DFT results

| compound | space group | system | method | remark | result | experimental value |
|---|---|---|---|---|---|---|
| Hf4CoGa | P4/mcc, #124 | - | r2SCAN | - | ρ_calc 12.40 g/cm3; signed distance to the hull of all other phases (positive above) 51 meV atom⁻¹; cohesive energy E_c 5.82 eV per atom; DOS at the Fermi level 1.20 per eV per atom | - |
| CsLaCdS3 | Cmcm, #63 | - | HSE06 | - | ΔH_f -1.64 eV per atom | - |
| RuIrO4 | Cmmm | - | r2SCAN | - | shear modulus G 108 GPa; Young's modulus (Y) 287 GPa | - |
| B2 CoGa(110) | Pm-3m, #221 | - | RPBE | - | O adsorption energy (RPBE) 0.307 eV | - |
| SrSiTeO6 | P312, #149 | - | r2SCAN | - | self-trapped electron level depth 2.23 eV; self-trapping energy of the electron polaron 0.71 eV; electron self-trapping energy at a metal or metalloid site 0.71 eV | - |
| AgZn2BO4 | I-42m, #121 | - | r2SCAN | - | volume 10.4 A^3/atom | - |
| Tb2(CN2)3 | C2/m, #12 | - | r2SCAN | - | bulk modulus B 111 GPa | - |
| La2AuP2O | C2/m | - | r2SCAN | - | calculated band gap E_g 0.00 eV | - |
| Dy4Ni3Ge | Pmm2, #25 | - | r2SCAN+rVV10 | - | volume 20.2 A^3/atom | - |
| β-ZrSi | Cmcm | interstitial Be | r2SCAN | - | E_b of one added Be atom -2.60 eV; ΔV_rel(Be_i) 10.6 Å3; ΔM_tot of the cell on adding one Be atom 0.00 μ_B | - |
| In3VO6(111) | Ia-3, #206 | on: cation | r2SCAN+U | - | cation-site H2O adsorption energy -1.00 eV | - |
| NaSbBr4 | C2/c | - | r2SCAN+rVV10 | - | volume 31.8 A^3/atom | - |
| GdMnTeO6 | C2/c | - | HSE06 | - | calculated band gap E_g 3.25 eV | - |
| Sc3InO6 | R3 | - | r2SCAN | - | shear modulus G 82 GPa; Young's modulus (Y) 214 GPa | - |
| SrNb8O14 | Pbam, #55 | Br in an interstitial position | r2SCAN | may include the filling of a band | E_b of one added Br atom -4.31 eV | - |
| TaGe | Immm, #71 | - | r2SCAN | - | magnetization M 0.00 μB per atom | - |
| SmSbO4 | P2_1/c, #14 | - | HSE06 | 4f levels left out | calculated smallest direct band-gap energy E_g,dir 4.28 eV | - |
| C6N4S2Cl2 | P2_1/c, #14 | - | r2SCAN+rVV10 | - | magnetization M 0.00 μB per atom | - |
| BiCd2O2(AsO4) | Cmc2_1, #36 | - | r2SCAN | - | ΔH_f -1.40 eV per atom | - |
| LiGaSe2 | Pna21 | - | r2SCAN | - | ρ_calc 4.15 g/cm3; signed distance to the hull of all other phases (positive above) -81 meV atom⁻¹; cohesive energy E_c 3.42 eV per atom | density 4.24 g/cm³ (single crystal, calculated from X-ray cell) |
| BaCuSb | P63/mmc | - | r2SCAN | - | shear modulus G 33 GPa; Young's modulus (Y) 80 GPa | - |
| Hf2AlSi2(310) | P4/mbm, #127 | - | r2SCAN | - | surface energy 1.42 J/m2 | - |
| brannerite-type CeTi2O6 | - | - | r2SCAN | - | magnetization M 0.00 μB per atom | - |
| Cs3Hg2MnCl9(10-10) | P-3m1, #164 | - | HSE06, as a correction to r2SCAN+rVV10 | - | ionisation energy calculated with HSE06 6.37 eV; HSE06 electron affinity of the most stable surface 5.29 eV | - |